Simulation summary

Mg3Zn3Al4N8 in C2, -3% uniaxial strain along [010] by GGA-PBEsol → CBM effective mass 0.23 m_e
GaAl2P3 in P3m1 by WC → CBM effective mass 0.34 m_e
Mg3Zn3W2N8 in Pm by mBJ → CBM effective mass 1.93 m_e
ramsdellite TiO2 in Pnma by revTPSS → CBM effective mass 2.37 m_e; vs measured: TiO2 (anatase, I41/amd): electron mass 1 m_e (smallest effective mass, slightly oxygen-deficient)
Al4PAs3 in Cm, biaxially strained by -0.75% in the (001) plane by GGA-PBEsol → CBM effective mass 0.36 m_e
Pb2HfTiO6 in I4mm, biaxially strained by -1% in the (100) plane by RPBE (remark: doubtful) → CBM effective mass 0.88 m_e
MoSeTe in Pm by GGA-PBEsol (remark: doubtful) → CBM effective mass 0.58 m_e
Rb5CuSe3 in P-62m, biaxially strained by +3% in the (11-20) plane by GGA-PBE (remark: doubtful: the gap is so narrow that the bands may be inverted) → CBM effective mass 0.21 m_e
aluminum monoxycarbide in Ima2 by r2SCAN meta-GGA (remark: doubtful: the gap is so narrow that the bands may be inverted) → CBM effective mass 0.24 m_e
Ga2SeS in P-6m2, +1% uniaxial deformation along [1-100] by GLLB-SC → CBM effective mass 0.19 m_e
GaAl2BN4 in P1 by GGA-PBEsol (remark: doubtful: the cells may differ in a second way, such as a distortion that only some of them made, so their differences needn't come from the stated change) → CBM effective mass 0.44 m_e
GeSi2N4 in Cc, under uniaxial strain of -3% in the [001] direction, other dimensions fixed by GFN1-xTB (tight binding) → CBM effective mass 0.75 m_e
Mg2GaAl3O8 in Cm, -1.2% uniaxial deformation along [010] by GGA-PBEsol → CBM effective mass 0.33 m_e
BaHfSi3O9 in P-6c2 by mBJ → CBM effective mass 2.47 m_e
Pb2FeNbO6 in Pmm2 by GGA-PBE (remark: doubtful) → CBM effective mass 1.32 m_e
SiH in P-3m1, biaxially strained by -2% in the (0001) plane by DFT-LDA → CBM effective mass 0.29 m_e
Pb4SSeTe2 in R3m, biaxially strained by +2% in the (0001) plane by mBJ → CBM effective mass 0.18 m_e
Ge8S2Se5Te in Pm by rev-vdW-DF2 → CBM effective mass 0.26 m_e
In2GaAlN4 in P3m1 by DFT-LDA → CBM effective mass 0.10 m_e
silver aluminate in R3m, pressurized to 1.5 GPa by RPBE+D3+SOC → CBM effective mass 0.32 m_e
rock-salt AgCl in Fm-3m, +1.6% biaxial strain in the (111) plane by WC+SOC → CBM effective mass 0.25 m_e; vs measured: unstrained AgCl (Fm-3m): electron mass 0.43 m_e (polaron mass, cyclotron resonance)
cubic perovskite strontium zirconate by GGA-PBE → CBM effective mass 0.51 m_e
beta-indium monoselenide by PBE+D3(BJ) → CBM effective mass 0.07 m_e; vs measured: InSe (phase not stated): electron mass 0.143 m_e
YGaP2 in P-4m2 by r2SCAN meta-GGA → CBM effective mass 0.39 m_e
SnSiO4 in F-43m by r2SCAN meta-GGA → CBM effective mass 0.49 m_e
BaSrF2Cl2 in R-3m by vdW-DF-C09 → CBM effective mass 0.89 m_e
W2MoO9 in Cmmm, +3% uniaxial deformation along [001] by GGA-PBE (remark: doubtful: the gap is so narrow that the bands may be inverted) → CBM effective mass 0.23 m_e
zirconia in I41/amd, cell parameters taken from TiO2 by GGA-PBEsol → CBM effective mass 0.45 m_e
Hf4SSe7 in Cm, +1.2% biaxial strain in the (100) plane by rev-vdW-DF2 (remark: doubtful) → CBM effective mass 0.49 m_e
Ga2Al2SnO8 in C2/m, biaxially strained by -1% in the (100) plane by GGA-PBEsol → CBM effective mass 0.32 m_e
CaTi2O5 in Pmmn, at 15 GPa by PBE+rVV10L → CBM effective mass 0.79 m_e
Zr2SiGeO8 in Pmmm, biaxially strained by -1.5% in the (010) plane by GGA-PBEsol → CBM effective mass 0.51 m_e